Compound	Space group	System	Functional	Result	observed
CdS	C2	-	PBEsol	lattice parameter along the a axis 6.945 angstrom; cell parameter along the b axis 4.011 angstrom; lattice parameter c 9.416 angstrom; D_calc 5.487 g cm⁻³; mean nearest-neighbour distance 2.540 angstrom; average distance from S to its 4 nearest neighbors 2.547 angstrom	CdS (P63mc): density = 4.8 g/cm³ (Ag-activated scintillator)
MnFe2Ge3	Cmmm	-	r2SCAN	lattice parameter along the a axis 4.986 angstrom; cell parameter along the b axis 8.684 angstrom; lattice parameter c 4.102 angstrom; D_calc 7.189 g cm⁻³; mean nearest-neighbour distance 2.496 angstrom	-
SbScSe₃	P2₁/m	uniaxially strained by -1% along [100]	r2SCAN+D3(BJ)	lattice parameter along the a axis 6.926 angstrom; cell parameter along the b axis 3.893 angstrom; lattice parameter c 9.671 angstrom; D_calc 5.140 g cm⁻³; mean nearest-neighbour distance 2.672 angstrom; minimum first-shell distance around Sc 2.699 angstrom	-
Sc2Se2Te	Immm	+0.5% biaxial strain in the (100) plane	r2SCAN	lattice parameter along the a axis 3.975 angstrom; cell parameter along the b axis 5.403 angstrom; lattice parameter c 12.73 angstrom; D_calc 4.561 g cm⁻³; mean nearest-neighbour distance 2.741 angstrom; minimum first-shell distance around Se 2.697 angstrom	-
zinc-blende BP	F-43m	-	r2SCAN	lattice parameter along the a axis 4.532 angstrom; D_calc 2.982 g cm⁻³; mean nearest-neighbour distance 1.962 angstrom; minimum pair distance r_min around B sites 1.962 angstrom	a = 4.538 Å (sphalerite, 298 K, low-temperature form), density = 2.9 g/cm³ (cubic, 298 K)
Cl₃GeNa	R3c	-	r2SCAN	lattice parameter along the a axis 7.184 angstrom; lattice parameter c 20.03 angstrom; D_calc 2.248 g cm⁻³; mean nearest-neighbour distance 2.450 angstrom; average distance from Ge to its 3 nearest neighbors 2.374 angstrom	-
ordered Ba₀.₂₅Ca₀.₇₅Se	P4/mmm	P = 6 GPa	r2SCAN	lattice parameter along the a axis 4.222 angstrom; lattice parameter c 11.82 angstrom; D_calc 4.519 g cm⁻³; mean nearest-neighbour distance 2.879 angstrom; minimum first-shell distance around Ba 2.986 angstrom; maximum first-shell bond length around barium 3.095 angstrom	-
Al₃Sc₃Si₂Zn	P6̄2m	-	r2SCAN	lattice parameter along the a axis 6.733 angstrom; lattice parameter c 3.927 angstrom; D_calc 3.634 g cm⁻³; mean nearest-neighbour distance 2.621 angstrom	-
Pt₂S₃Se₃Ti	P3m1	-4.5% equibiaxial strain in (0001)	r2SCAN+D3(BJ)	lattice parameter along the a axis 3.420 angstrom; lattice parameter c 17.64 angstrom; D_calc 7.167 g cm⁻³; mean nearest-neighbour distance 2.416 angstrom; minimum first-shell distance around S 2.369 angstrom; maximum first-shell bond length around sulfur 2.396 angstrom	-
Ag₂GeHgSe₂Te₂	Fmm2	uniaxially strained by +3% along [100]	r2SCAN	lattice parameter along the a axis 8.900 angstrom; cell parameter along the b axis 8.870 angstrom; lattice parameter c 12.03 angstrom; D_calc 6.312 g cm⁻³; mean nearest-neighbour distance 2.561 angstrom; minimum first-shell distance around Se 2.398 angstrom	-
In₅LaRu	P4/mmm	-	r2SCAN	lattice parameter along the a axis 4.700 angstrom; lattice parameter c 7.679 angstrom; D_calc 7.969 g cm⁻³; mean nearest-neighbour distance 2.926 angstrom	-
defect chalcopyrite Ga₂S₄Zn	-	-	r2SCAN	lattice parameter along the a axis 5.307 angstrom; lattice parameter c 10.39 angstrom; D_calc 3.781 g cm⁻³; mean nearest-neighbour distance 2.292 angstrom	a = 5.274, c = 10.44 Å (defect chalcopyrite, 298 K, structure uncertain), density = 3.7 g/cm³
YTaAs	I4/mmm	-	r2SCAN	lattice parameter along the a axis 3.994 angstrom; lattice parameter c 15.36 angstrom; D_calc 9.349 g cm⁻³; mean nearest-neighbour distance 2.831 angstrom; average distance from Ta to its 8 nearest neighbors 2.805 angstrom	-
ordered Hg₀.₂₅Mg₀.₇₅Se₀.₇₅Te₀.₂₅	P3m1	+2.4% equibiaxial strain in (112̄0)	HSE06	lattice parameter along the a axis 4.404 angstrom; lattice parameter c 14.33 angstrom; D_calc 4.509 g cm⁻³; mean nearest-neighbour distance 2.650 angstrom; minimum first-shell distance around Hg 2.692 angstrom; maximum first-shell bond length around mercury 2.791 angstrom	-
CrW₃	Cmmm	-	r2SCAN	lattice parameter along the a axis 3.111 angstrom; cell parameter along the b axis 4.428 angstrom; lattice parameter c 8.658 angstrom; D_calc 16.80 g cm⁻³; mean nearest-neighbour distance 2.613 angstrom	-
HfPtSe₃Te	P3m1	+1.5% equibiaxial strain in (0001)	r2SCAN+D3(BJ)	lattice parameter along the a axis 3.857 angstrom; lattice parameter c 11.80 angstrom; D_calc 8.057 g cm⁻³; mean nearest-neighbour distance 2.641 angstrom; minimum first-shell distance around Pt 2.572 angstrom; maximum first-shell bond length around platinum 2.631 angstrom	-